- WNi2Cu (P4/mmm): GGA-PBEsol phonon-limited resistivity at 300 K 9.0 μΩ cm
- IrSn2 (Fm-3m): r²SCAN phonon-limited resistivity at 300 K 15.1 μΩ cm
- ZrPtGe₂ (P4/nmm), at the lattice parameters of ZrCoGe₂: r²SCAN phonon-limited resistivity at 300 K 23.5 μΩ cm
- orthorhombic nickel germanide, [010] axis strained uniaxially by +3%: GGA-PBEsol phonon-limited resistivity at 300 K 10.3 μΩ cm; vs experiment: NiGe (Pnma): resistivity = 16 μΩ cm (film, germanide formed on Ge at 300-500 C)
- Ca₂MgGa₃ (R3̄m), at the lattice parameters of Ca₂MgAl₃: r²SCAN phonon-limited resistivity at 300 K 18.5 μΩ cm
- Ba₂Zn₂SiGe (P6̄m2): GGA-PBEsol phonon-limited resistivity at 300 K 71.5 μΩ cm
- Ga2NAs (R3m), at 6 GPa: r²SCAN phonon-limited resistivity at 300 K 43.9 μΩ cm
- MoRuP (P-62m): r²SCAN (remark: doubtful) phonon-limited resistivity at 300 K 134.8 μΩ cm
- Ba₂Zn (I4/mcm): r²SCAN phonon-limited resistivity at 300 K 63.9 μΩ cm
- HfPdCuSi₂ (I4̄m2): r²SCAN phonon-limited resistivity at 300 K 16.4 μΩ cm
- PtNiGeSi (Pmn21): GGA-PBEsol phonon-limited resistivity at 300 K 18.5 μΩ cm
- ZrWIr₆ (P6̄m2), at the lattice parameters of TaWIr₆: r²SCAN phonon-limited resistivity at 300 K 10.0 μΩ cm